Computed values

According to r2SCAN, Sc4CuGa3 in R-3m has a unscreened plasma energy of free electrons of 3.26 eV, a least unscreened plasma energy over polarisations of 3.10 eV, a lowest plasmon of 13.90 eV, a sunlight absorbed by an opaque piece of 47 %, a daylight through a 10 nm film of 23 % and a width of hyperbolic range of 0.00 eV.